Computed values

r2SCAN+rVV10 on rev-vdW-DF2 geometries run on 4H-SiC(0001), with one OH on each top Si atom, ordered monolayer of the aminosilane C15H33NSi (O-H* + R-SiMe2(NMe2) → O-SiMe2R* + HNMe2, R = undec-10-enyl), 3.05 molecules per nm², 1 per cell (remark: not checked against measurements; on the hexagonally stacked one of this polytype's two terraces; the reference surface relaxed to a lower form) finished: monolayer formation energy per molecule from the uncoated substrate and the vapor (negative values favorable) = -0.92 eV
HISS run on F on O's site in amorphous In-Ga-Zn oxide (In:Ga:Zn = 1:3:6), at an O site originally bonded to Zn at 1.97 Å, Zn at 1.97 Å, Zn at 1.98 Å, Zn at 2.07 Å (remark: a learned potential made the glass; not checked against measurements; one site in one model) finished: Fermi level, counted upwards from the conduction band minimum, at which the ion takes two electrons and parts into a neutral O vacancy and a distant ion (charge +1) = 0.34 eV
HSE06 + a hydrogenic model with r2SCAN's band mass run on BiSbTe3 in P2/m, Ag on the Bi site, an ordered alloy (remark: an unsure finite-size correction; spin-orbit coupling matters here, and is left out; less sure for a partly filled d or f shell; this method missed its lab check) finished: trap level Et − Ev (0/-1) = 0.00 eV, trap depth Ec − Et (0/-1) = 0.63 eV, trap level Et − Ev (-1/-2) = 0.00 eV, trap depth Ec − Et (-1/-2) = 0.63 eV
r2SCAN+rVV10 run on F-covered Ge(001)-2×1, reaction H2(g) + F* → H* + HF(g) (exchange with a surface group; the two bonds swap partners) at a surface Ge atom, 2.56 nm² cell finished: TS distance between the H and Ge atoms that become bonded = 1.83 Å, TS distance between the H and F atoms that become bonded = 1.36 Å, R(H-H) in the transition-state geometry, bond broken = 0.91 Å, transition-state interatomic distance of the Ge–F bond broken in the reaction = 2.09 Å, lower bound on the imaginary mode frequency at the first-order saddle point = 1003 cm-1